bare Cu(111), reaction HfCp2Me2 → Hf(C5H5)Me2* + C5H5* (HfCp2Me2 = bis(cyclopentadienyl)dimethylhafnium), 0.88 nm² cell by r²SCAN+rVV10 (remark: crowded by its periodic images) => Hf-C distance at the transition state (a bond that the reaction breaks, shortest of 5) 2.51 Å, Hf-C distance at the transition state (a bond that the reaction breaks, longest of 5) 4.62 Å, lower bound on the transition state's imaginary frequency 23 cm-1
bare TiSi2 (C54) (001), reaction HfCp(NMe2)3 → Hf(NMe2)3* + C5H5* (HfCp(NMe2)3 = (cyclopentadienyl)tris(dimethylamido)hafnium), 1.57 nm² cell by r²SCAN+rVV10 (remark: the slab has a lower form) => Hf-C distance at the transition state (a bond that the reaction breaks, shortest of 5) 2.72 Å, Hf-C distance at the transition state (a bond that the reaction breaks, longest of 5) 4.77 Å, lower bound on the transition state's imaginary frequency 59 cm-1